mercury silver antimonide (Hg2AgSb) in Amm2 / r²SCAN (remark: doubtful) / formation energy from the elements 0.10 eV atom⁻¹
IrSeBr in Pmmn, at 1 GPa / r2SCAN+D3(BJ) / cell parameter a 3.700 Å / b lattice parameter 4.864 Å / c-axis length 7.507 Å / ρ_calc 8.631 g/cm^3 / mean nearest-neighbor separation 2.476 Å / distance from selenium to the closest atom in its first coordination shell 2.444 Å
manganese nickel indium nitride (MnNi2InN) in P4/mmm / GGA-PBEsol / formation energy from the elements -0.21 eV atom⁻¹
Y2Al3 intermetallic in Cmcm, cell parameters taken from Y2Ga3 / r²SCAN / bulk modulus K 86 GPa
Sr2CaMgCl8 in Immm / HSE / cell parameter a 8.389 Å / b lattice parameter 9.176 Å / c-axis length 9.162 Å / ρ_calc 2.464 g/cm^3 / mean nearest-neighbor separation 2.637 Å
CrSn2TaO8 in Immm / r²SCAN / largest local magnetic moment (spin contribution) 2.559 Bohr magnetons
lanthanum nickel sulfide (LaNi2S4) in I4_1/a, antiferromagnetic order between adjacent (001) planes / r²SCAN / total magnetic moment per atom 0.00 μB per atom
Co3Ga2 intermetallic in P4/mmm / MACE-MPA-0 (machine-learned potential) / shear modulus (VRH average) 73.48 GPa / Young's modulus (Voigt–Reuss–Hill average) 194.3 GPa / elastic stiffness constant C11 229.6 GPa / elastic stiffness constant C12 158.1 GPa / elastic stiffness constant C13 157.2 GPa / elastic stiffness constant C33 237.0 GPa